First-principles data

Formula & Space group & Theory & Shear modulus [GPa] & Young's modulus [GPa] & Poisson ratio & Density [g/cm³] & Hydrostatic bulk modulus [GPa] & Universal anisotropy index & experiment \\
\hline
Ga2Ru2Sr2C & C2/m & r²SCAN & 32.5 & 79.8 & 0.23 & 6.04 & 45.5 & 1.5 & - \\
Rh5PtZn6 & Cmmm & r²SCAN & 83.5 & 219 & 0.31 & 11.4 & 197 & 0.66 & - \\
Sr3(BO3)2 (strontium orthoborate) & C2/m & r²SCAN & 33.2 & 88.5 & 0.33 & 4.31 & 86.6 & 3.6 & - \\
SnPtY & Pnma & r²SCAN & 46.3 & 123 & 0.33 & 10.2 & 117 & 0.41 & - \\
GaInCa3 & Cmcm & r²SCAN & 18.7 & 46.5 & 0.24 & 3.41 & 30.0 & 1.7 & - \\
BeO (beryllium monoxide) & Pm-3n & r²SCAN & 97.6 & 248 & 0.27 & 2.49 & 180 & 1.2 & BeO (P63mc): Young's modulus = 400 GPa (ceramic, hot pressed), Poisson's ratio = 0.26 (ceramic), density = 3000 kg/m³ (300 K), bulk modulus = 220 GPa (room temperature or extrapolated to static limit); BeO (bromellite, P63mc): shear modulus = 161.8 GPa (ultrasonic) \\
Bi4As3Te & Pm & r2SCAN+rVV10 & 15.1 & 40.5 & 0.34 & 8.45 & 41.7 & 5.6 & - \\
Al2Zr2Hf & P4/mbm & r²SCAN & 77.5 & 190 & 0.23 & 6.80 & 115 & 0.75 & - \\
Ti6CuP2 & P-62m & r²SCAN & 94.0 & 235 & 0.25 & 5.09 & 154 & 0.10 & - \\
C10H20MnO12 & P-1 & r2SCAN+U+rVV10 & 10.3 & 27.1 & 0.32 & 1.77 & 21.0 & 5.0 & - \\
FeSc3Ge3 & C2/m & r²SCAN & 64.2 & 158 & 0.23 & 5.40 & 99.3 & 0.13 & - \\
Ni2CoNb & Amm2 & r²SCAN & 101 & 262 & 0.29 & 9.34 & 210 & 0.14 & - \\
Ir2LaGe2 & P4/nmm & r²SCAN & 57.2 & 154 & 0.34 & 11.9 & 162 & 0.12 & - \\
YInO3 (yttrium indate) & P6_3/mmc & r²SCAN & 63.7 & 168 & 0.32 & 5.91 & 158 & 0.07 & - \\
HgAsP & Cm & r2SCAN+rVV10 & 20.9 & 53.5 & 0.28 & 7.45 & 30.4 & 3.3 & - \\
VNb2Sb & Ama2 & r²SCAN & 84.9 & 218 & 0.28 & 8.60 & 168 & 0.30 & - \\